At the r2SCAN+rVV10 and r2SCAN level, dipotassium disulfide (K2S2) (P-62m) (remark: signs depend on the cell's orientation) shows a piezoelectric strain tensor component d11 of -2.5 pC/N.

According to r²SCAN, CaY2SnO6 (R3) (remark: signs depend on the cell's orientation) has a piezoelectric strain tensor component d11 of -1.0 pC/N, a piezoelectric strain tensor component d14 of 0.4 pC/N, a piezoelectric strain tensor component d15 of -0.5 pC/N, a piezoelectric strain tensor component d22 of 0.3 pC/N, a piezoelectric strain tensor component d31 of -0.1 pC/N and a piezoelectric strain tensor component d33 of -4.4 pC/N.